Computed values

We ran DFT (LDA) on SnRbCsI6 in P4/nmm and found that its atomic volume is 40.3 Å³ per atom.
When HRhS2 in Pmn2_1 (biaxially strained by +0.8% in the (010) plane) is calculated with PET-MAD-S 1.6+D3(BJ) (machine-learned potential), the atomic volume is 15.9 Å³ per atom.
When Cu7Ni2 in P-31m is calculated with DFT-PBEsol, the atomic volume is 11.0 Å³ per atom.
When C4H9NO2Se in P-1 is calculated with rVV10 (remark: doubtful: the cell isn't fully relaxed), the atomic volume is 9.0 Å³ per atom.